Computed values

## a-HfO2 (6.7 OH/nm²), reaction Hf(NMe2)4 → HfC8H24N4(H)* (in which the surface's O-H bond parts, with what it took from the surface in brackets; Hf(NMe2)4 = tetrakis(dimethylamido)hafnium) at a full inhibitor layer of phenylphosphonic acid (bound by PhPO3H2 + OH* → PC6H5O3* + H* + H2O; 3.3 per nm²), at a gas pressure of 10 Pa, in a 1.19 nm² simulation cell
transition-state theory on r2SCAN+rVV10 results
remark: not checked against measurements; one patch of a glass that a learned potential made; the product can fall back, so it assumes a further step that takes 1 s; with estimated vibrations
log10(r_net / s⁻¹) per site at 150 °C, competing reactions neglected: -17.1
log10(r_net / s⁻¹) per site at 250 °C, competing reactions neglected: -17.8
log10(r_net / s⁻¹) per site at 350 °C, competing reactions neglected: -18.3